Simulation summary

When LiNaNbO6Ru [Pc, monoclinic] is calculated with r²SCAN, the maximum atomic magnetic moment μ_max is 1.31 μB, the Js is 0.00 T and the E(lowest non-FM order) − E(FM) is -119 meV per magnetic atom.

When NiMnTi2N4 [I-4m2] is calculated with r²SCAN, the maximum atomic magnetic moment μ_max is 3.38 μB, the Js is 0.00 T, the unsigned degree of spin polarisation at EF is 0.00 % and the E(lowest non-FM order) − E(FM) is -129 meV per magnetic atom.

We ran r²SCAN on Fe3MnMoTa [P63mc, hexagonal] and found that its maximum atomic magnetic moment μ_max is 2.80 μB, its Js is 0.00 T, its unsigned degree of spin polarisation at EF is 0.00 % and its E(lowest non-FM order) − E(FM) is -48.8 meV per magnetic atom.

We ran r²SCAN on Hf4Mn5Mo3 [P-6m2, hexagonal] and found that its maximum atomic magnetic moment μ_max is 3.27 μB, its Js is 0.00 T, its unsigned degree of spin polarisation at EF is 0.00 % and its E(lowest non-FM order) − E(FM) is -193 meV per magnetic atom.

We ran r²SCAN on CrNiO5V [C2/c, monoclinic] and found that its maximum atomic magnetic moment μ_max is 2.34 μB, its Js is 0.00 T and its E(lowest non-FM order) − E(FM) is -33 meV per magnetic atom.

We ran r2SCAN+U on Fe2O15Ti6 [Pmm2, orthorhombic] and found that its maximum atomic magnetic moment μ_max is 3.99 μB, its Js is 0.00 T and its E(lowest non-FM order) − E(FM) is -164.3 meV per magnetic atom.

We ran r2SCAN+rVV10 on Mn2Au3Sb3 [R3m] and found that its maximum atomic magnetic moment μ_max is 4.27 μB, its Js is 0.54 T, its unsigned degree of spin polarisation at EF is 5 % and its E(lowest non-FM order) − E(FM) is 13 meV per magnetic atom.

When CoFe2Mn2 [R3m, rhombohedral] is calculated with r²SCAN, the maximum atomic magnetic moment μ_max is 3.55 μB, the Js is 2.64 T, the unsigned degree of spin polarisation at EF is 24 % and the E(lowest non-FM order) − E(FM) is 8 meV per magnetic atom.

When CaLaFeO4 [P4/nmm] is calculated with HSE06, the maximum atomic magnetic moment μ_max is 3.84 μB, the Js is 0.00 T and the E(lowest non-FM order) − E(FM) is -214 meV per magnetic atom.

We ran r²SCAN on Ba2CuSe3 [Pnma, orthorhombic] (remark: the magnetic order is undecided) and found that its maximum atomic magnetic moment μ_max is 0.19 μB, its Js is 0.00 T, its unsigned degree of spin polarisation at EF is 0.00 % and its E(lowest non-FM order) − E(FM) is -5 meV per magnetic atom.

When FeGeAs [Pmn21] is calculated with r²SCAN, the maximum atomic magnetic moment μ_max is 2.01 μB, the Js is 0.00 T, the unsigned degree of spin polarisation at EF is 0.00 % and the E(lowest non-FM order) − E(FM) is -100 meV per magnetic atom.

When Cl9Mn5Te [P21212, orthorhombic] is calculated with r²SCAN, the maximum atomic magnetic moment μ_max is 4.44 μB, the Js is 0.00 T and the E(lowest non-FM order) − E(FM) is -50 meV per magnetic atom.

When CoInO5Te [Pc, monoclinic] is calculated with r2SCAN+U+rVV10 (remark: the magnetic order is undecided), the maximum atomic magnetic moment μ_max is 2.57 μB, the Js is 0.00 T and the E(lowest non-FM order) − E(FM) is -2 meV per magnetic atom.

When MoNSn [P-3, trigonal] is calculated with r2SCAN+rVV10, the maximum atomic magnetic moment μ_max is 1.01 μB, the Js is 0.00 T and the unsigned degree of spin polarisation at EF is 0.00 %.

We ran r2SCAN+U on CaNiO2 [Fd-3m, cubic] and found that its maximum atomic magnetic moment μ_max is 1.70 μB, its Js is 0.52 T and its E(lowest non-FM order) − E(FM) is 3 meV per magnetic atom.

We ran r2SCAN+U on YTi2O5 [Pmn21] and found that its maximum atomic magnetic moment μ_max is 0.59 μB and its Js is 0.00 T.

When C14 Laves phase Fe2Ta is calculated with r²SCAN, the maximum atomic magnetic moment μ_max is 2.55 μB, the Js is 1.24 T, the unsigned degree of spin polarisation at EF is 36 % and the E(lowest non-FM order) − E(FM) is 43 meV per magnetic atom.

When Ti2RuO6 [P-421m] is calculated with r²SCAN, the maximum atomic magnetic moment μ_max is 1.07 μB, the Js is 0.00 T and the unsigned degree of spin polarisation at EF is 0.00 %.

When AsBMn6Nb6Si4 [P-62m, hexagonal] is calculated with r²SCAN, the maximum atomic magnetic moment μ_max is 2.81 μB, the Js is 0.00 T, the unsigned degree of spin polarisation at EF is 0.00 % and the E(lowest non-FM order) − E(FM) is -63 meV per magnetic atom.

We ran r²SCAN on BNi3W2 [P63/mmc, hexagonal] (remark: the magnetic order is undecided) and found that its maximum atomic magnetic moment μ_max is 0.41 μB, its Js is 0.26 T, its unsigned degree of spin polarisation at EF is 11 % and its E(lowest non-FM order) − E(FM) is 3 meV per magnetic atom.

We ran r²SCAN on Ge2MnRe [R3, rhombohedral] and found that its maximum atomic magnetic moment μ_max is 3.41 μB, its Js is 0.00 T, its unsigned degree of spin polarisation at EF is 0.00 % and its E(lowest non-FM order) − E(FM) is -40 meV per magnetic atom.

When CuMg4V2O10 [C2] is calculated with r2SCANh, the maximum atomic magnetic moment μ_max is 0.62 μB, the Js is 0.00 T and the E(lowest non-FM order) − E(FM) is -87 meV per magnetic atom.

We ran r2SCAN+U on Cu5O4 [P-1, triclinic] and found that its maximum atomic magnetic moment μ_max is 0.62 μB, its Js is 0.00 T and its E(lowest non-FM order) − E(FM) is -40 meV per magnetic atom.

We ran r²SCAN on Co3Cu5 [P-3m1] (remark: the magnetic order is undecided) and found that its maximum atomic magnetic moment μ_max is 1.96 μB, its Js is 0.71 T, its unsigned degree of spin polarisation at EF is 37 % and its E(lowest non-FM order) − E(FM) is 0.0 meV per magnetic atom.